We ran LC-ωPBE-D3(BJ)/SMD//B3LYP-D4 on the reaction of HF with Si(OH)2F–OSi(OH)3 (model compound for SiO2) that cleaves the Si–O linkage in aqueous solution (plus 4 explicit H2O, etchant conc. 1 M, proceeding associatively) (remark: this method missed its lab check) and found that its complexation free energy at 25 °C (reactant complex minus separated reactants) is 14.0 kJ/mol, its free energy of the Si–F bond-forming transition state TS1 relative to the isolated reactants at 25 °C is 42.6 kJ/mol, its ΔG(INT1, adduct) at 25 °C relative to separated reactants is 21.2 kJ/mol, its ΔG of TS2 vs. separated reactants (H transfer, 25 °C) is 38.9 kJ/mol, its G(INT2, adduct) − G(separated reactants) at 25 °C is 37.4 kJ/mol and its TS3 free energy vs. free reactants (Si-O bond rupture, 25 °C) is 47.4 kJ/mol.
We ran DLPNO-CCSD(T)/CBS//B3LYP-D4 plus ωB97M-V/SMD solvation on Si–Br bond scission via acid hydrolysis with H3O⁺(aq) in the post-halogen-etch silicon model cluster Si(SiH3)3–Br (no further explicit solvent waters, etchant at 1 M, direct pathway, no adduct) (remark: this method missed its lab check; with so few waters the separated reactants lie too high, so the etchant seems too reactive) and found that its complexation free energy at 25 °C (reactant complex minus separated reactants) is 31.8 kJ/mol, its Gibbs energy of activation Δ‡G at 25 °C referenced to the separated reactants (Si–O bond making, Si–Br bond breaking, hydrogen transfer) is 213.5 kJ/mol and its Gibbs free energy change from the separated reactants to the product complex at 25 °C is 79.6 kJ/mol.